Task: estimate the transition-state theory on RPBE with PBEsol's prefactor result for the In monomer at an A step (square microfacet) on Pd(111) (remark: the same calculation in r2SCAN+rVV10 missed its lab check on barriers; the slab's magnetism may be an artefact; the prefactor is assumed, and may be tenfold off).
Answer: Γex per path for step descent at 25 °C 64000 s⁻¹, Γex per path for step descent at 100 °C 1.9e+06 s⁻¹, Γex per path for step descent at 250 °C 9.4e+07 s⁻¹ and Γex per path for step descent at 400 °C 8e+08 s⁻¹